Simulation summary

the reaction HCOOH* → HCO* + OH* on Mo(110) precovered with 3.6 PF3 per nm² (1.12 nm² cell) was studied in harmonic transition-state theory on RPBE//rev-vdW-DF2 (remark: any barrier to entering the layer is left out), where its base-10 logarithm of the reaction probability per incident gas molecule at 300 °C, if not blocked by the layer equals -0.6.

the reaction Ru(C2H5)Cp(CO)2* → Ru(C2H5)Cp(CO)* + CO* on Ru(10-15) precovered with 8.9 O per nm² (surface cell area 1.69 nm²) was studied in harmonic transition-state theory on RPBE//rev-vdW-DF2 (remark: the layer has a lower arrangement that the search missed; the barrier may be too high, as the path starts above the reactants' lowest state; the layer rearranges into a higher form than its reference, and a lower one may exist; the search may have missed a lower arrangement of the layer; may be too fast, as any rise to the separated fragments isn't counted), where its base-10 logarithm of the reaction probability per incident gas molecule at 300 °C, if not blocked by the layer equals -11.7.

Within harmonic transition-state theory on RPBE//rev-vdW-DF2, Si3H8* → SiH3SiH2* + SiH3* on Cl-precovered, Si-terminated NbSi2(10-12) (9.1 Cl/nm²) (surface cell area 1.53 nm²) (remark: the layer has a lower arrangement that the search missed; the surface itself rearranges; the layer rearranges into a higher form than its reference, and a lower one may exist; the search may have missed a lower arrangement of the layer; may include a further rebuilding of the surface; getting through the layer probably has a higher barrier; only an estimate, as no saddle converged) is found to have a base-10 logarithm of the reaction probability per incident gas molecule at 300 °C, if not blocked by the layer of -32.0.

Within harmonic transition-state theory on r2SCAN+rVV10//rev-vdW-DF2, SiI3OCH3* → CH3O* + SiI3* on the Si-terminated HfSi(210) surface (b < c < a) (remark: the same calculation in rev-vdW-DF2 missed its lab check on barriers; the path may rise further; it probably has a faster way to split; only an estimate, as no saddle converged) is found to have a log10 of the probability of reaction per surface impingement from the gas at 300 °C of 0.0.

Within harmonic transition-state theory on optB88-vdW//rev-vdW-DF2, the reaction RhCp(CO)2* → Rh(cyclo[CCHCHCHCH])(CO)2* + H* on Rh(211) precovered with 1.7 (Cp) per nm² (1.78 nm² cell) (remark: the same calculation in rev-vdW-DF2 missed its lab check on clean surfaces' barriers; the layer rearranges into a higher form than its reference, and a lower one may exist; the search may have missed a lower arrangement of the layer; the barrier may be too low, as DFT didn't follow the whole path; DFT didn't follow the whole path; the saddle is mainly another motion than the bond's breaking; may be too fast, as any rise to the separated fragments isn't counted) is found to have a base-10 logarithm of the reaction probability per incident gas molecule at 300 °C, if not blocked by the layer of 0.0.

the reaction Ti(N(CH3)2)2Cl2* → Ti(CH3NCH2)(N(CH3)2)Cl2* + H* on Al-terminated Al3Ti(110) precovered with 7.1 CH3 per nm² (surface cell area 1.4 nm²) was studied in harmonic transition-state theory on RPBE//rev-vdW-DF2 (remark: the layer has a lower arrangement that the search missed; the program warned about an electronic state; the search may have missed a lower arrangement of the layer; the layer is metastable; may be too fast, as any rise to the separated fragments isn't counted), where its base-10 logarithm of the reaction probability per incident gas molecule at 300 °C, if not blocked by the layer equals -33.8.

Within harmonic transition-state theory on rev-vdW-DF2, the reaction Ni(tmeda)Cl2* → NiCl2* + tmeda* on Al/Ni-terminated NiAl(110) precovered with 5.5 C2H5 per nm² (1.64 nm² cell, tmeda: tetramethylethylenediamine) (remark: this method missed its lab check on clean surfaces' barriers; the layer has a lower arrangement that the search missed; the search may have missed a lower arrangement of the layer; any barrier to entering the layer is left out; DFT didn't follow the whole path; may be too fast, as any rise to the separated fragments isn't counted) is found to have a base-10 logarithm of the reaction probability per incident gas molecule at 300 °C, if not blocked by the layer of -1.6.

the reaction Co(tmeda)Cl2* → Co(CH3N(CH2)CH2CH2N(CH3)CH3)Cl2* + H* on Si-terminated CoSi2(111) precovered with 2.7 N(CH3)2 per nm² (1.49 nm² cell, tmeda: tetramethylethylenediamine) was studied in harmonic transition-state theory on RPBE//rev-vdW-DF2 (remark: may be too fast, as any rise to the separated fragments isn't counted; further bonds break past the saddle), where its base-10 logarithm of the reaction probability per incident gas molecule at 300 °C, if not blocked by the layer equals -34.1.

Within harmonic transition-state theory on RPBE//rev-vdW-DF2, IrCl(CO)3* ⟶ Ir(CO)3* + Cl* on a 19.1 nm⁻² Ir-precovered, Si-terminated IrSi(011) surface (b < a < c) (surface cell area 1.57 nm²) (remark: may be too fast, as any rise to the separated fragments isn't counted) is found to have a log10 of the probability of reaction per surface impingement from the gas at 300 °C of 0.0.

Within harmonic transition-state theory on RPBE//rev-vdW-DF2, the reaction Ti(N(CH3)2)3(Cp)* → Ti(CH3NCH2)(N(CH3)2)2(Cp)* + H* on Si/Ti-terminated C54-TiSi2(131) (axes a < b < c) (remark: the barrier may be too low, as DFT didn't follow the whole path) is found to have a log10 of the probability of reaction per surface impingement from the gas at 300 °C of -19.6.

the surface reaction SiH3N(CH3)2_ad → SiH2N(CH3)2_ad + H_ad on Si-terminated WSi2(112) (tetragonal phase) in the presence of 6.4 coadsorbed Br per nm² (surface cell area 1.24 nm²) was studied in harmonic transition-state theory on rev-vdW-DF2 (remark: this method missed its lab check on clean surfaces' barriers; the layer has a lower arrangement that the search missed; the surface itself rearranges; the layer rearranges into a higher form than its reference, and a lower one may exist; DFT didn't follow the whole path; may be too fast, as any rise to the separated fragments isn't counted), where its base-10 logarithm of the reaction probability per incident gas molecule at 300 °C, if not blocked by the layer equals -12.0.

the reaction Ir(EtCp)(cod)* → Ir(EtCp)* + cod* on Ir(111) precovered with 5.6 CO per nm² (1.61 nm² cell, cod: 1,5-cyclooctadiene) was studied in harmonic transition-state theory on RPBE//rev-vdW-DF2 (remark: the barrier may be too high, as the path starts above the reactants' lowest state; DFT didn't follow the whole path; may be too fast, as any rise to the separated fragments isn't counted), where its base-10 logarithm of the reaction probability per incident gas molecule at 300 °C, if not blocked by the layer equals -43.3.